formula  symmetry  case  theory  remark  result
Al5 Ni2 Ti1  I4/mmm  -  SCAN  -  electronic DOS in a window of about ±0.2 eV centered on the Fermi energy 0.295 states/eV per atom
Au2 Ge1 Se3  Cc  -  r2SCAN  -  theoretical density 7.539 g/cc; mean nearest-neighbour (NN) spacing 2.405 Å; a-axis length 6.994 Å; unit-cell parameter b 13.09 Å; c-axis length 6.799 Å; lattice angle β of the conventional cell 95.48 °
BaFeSO6  P312  -  PBEsol  -  polycrystalline shear modulus in the Voigt-Reuss-Hill approximation 54.69 GPa; E_VRH 143.2 GPa; C11 254.2 GPa; C12 110.2 GPa; C13 63.04 GPa; C33 175.5 GPa
F6 Ga1 In1 Mn1  P312  -  B3LYP  -  max. atomic spin moment ms 4.617 Bohr magnetons
Ag2 Fe1 La4  C2/m  P = 6 GPa  PET-MAD-S 1.6 (machine-learned potential)  -  atomic volume 24 Å^3/atom
Sr2RuPt3Si4  P-4m2  -  LDA (VWN)  -  electronic DOS in a window of about ±0.2 eV centered on the Fermi energy 0.391 states/eV per atom
B2 RhIn  -  (001) in-plane biaxial strain of +3%, no out-of-plane cell relaxation  r2SCAN  -  electronic DOS in a window of about ±0.2 eV centered on the Fermi energy 0.537 states/eV per atom; average Fermi velocity 4.104 10⁵ m/s; strain energy per atom 28.11 meV atom⁻¹; average in-plane normal stress (+ tensile, − compressive) 9.019 GPa
Cu1 Ga2 Hf1  Cmcm  -  BEEF-vdW  -  formation enthalpy -0.3 eV per atom
H4 Li1 Lu1  I4₁/a  -  PBEsol  -  electron effective mass m* 0.48 m_0
Hf1 Pt1 Se8 Zr2  P1  -  PET-OMat-S+D3(BJ) (machine-learned potential)  -  polycrystalline shear modulus in the Voigt-Reuss-Hill approximation 22.91 GPa; E_VRH 57.15 GPa; highest phonon frequency at q = 0 for the cell used in the calculation 261.8 cm⁻¹; relative energy vs. P2/m ordering 13.20 meV atom⁻¹; Poisson's ratio (Voigt–Reuss–Hill average) 0.247
Al2 C2 Cr3 Zr1  P3m1  -  PBEsol  -  compression modulus 173 GPa
Ni1 Ta7  Im3̄m  -  PBEsol  without LO-TO splitting  highest phonon wavenumber at q = 0 (without LO–TO splitting) 195 cm⁻¹
Fe5 Ni1 Pt4  P4/mmm  -  HSE12s  -  electronic DOS in a window of about ±0.2 eV centered on the Fermi energy 0.400 states/eV per atom; spin polarization near EF -47.65 %; max. atomic spin moment ms 3.554 Bohr magnetons
InAl3N2Sb2  Cmm2  -  r2SCAN  -  atomic volume 20 Å^3/atom
HfV2SSe5  P3m1  -  rev-vdW-DF2  -  net spin moment 0.2 μ_B/atom
Cd1 Ge1 N1 Sr2  P2₁/m  -2% (001) biaxial strain  PBEsol  -  electronic DOS in a window of about ±0.2 eV centered on the Fermi energy 0.417 states/eV per atom; average in-plane normal stress (+ tensile, − compressive) -2.100 GPa
Ge1 La1 Ru1 Si1  P2₁/m  -  PBEsol  -  formation enthalpy -0.9 eV per atom
CuCdAlSe3  Cm  on the lattice of CuCdAlS3  r2SCAN  -  electron effective mass m* 0.16 m_0
Fe1 Ta4 V1  C2/m  -  PBEsol  -  net spin moment 0.0 μ_B/atom
Au3 Cr1 Ni4  I4/mmm  -  PBEsol+DMFT  -  largest long-lived d-shell local moment in the paramagnetic state 3.846 Bohr magnetons; largest equal-time local magnetic moment of any d shell 4.020 Bohr magnetons
Pt1 Sr2 Zn1  R3m  -  PET-MAD-S 1.6 (machine-learned potential)  -  formation enthalpy -0.7 eV per atom
Ag1 Ca4 N2 Sn1  Amm2  -  r2SCAN-L  -  theoretical Eg 0.0 eV
Ba2In6Cd  P-3m1  -  MACE-MPA-0 (machine-learned potential)  -  formation enthalpy -0.4 eV per atom
ordered Mg₀.₁₂₅Hg₀.₈₇₅S₀.₅Se₀.₅  P3m1  -1.2% (112̄0) biaxial strain  r2SCAN  -  a-axis length 4.241 Å; c-axis length 27.58 Å; theoretical density 7.146 g/cc; mean nearest-neighbour (NN) spacing 2.582 Å; smallest first-neighbour distance of selenium 2.578 Å; longest Se–X distance (X = first-shell neighbor) 2.687 Å